DFT results

## Ba3NiP2O9 (P63/mmc)
PBE+U results
atomic volume: 12.3 A^3/atom

## In4GaYN6 (Cm)
LDA results
calculated min. direct gap: 0.649 eV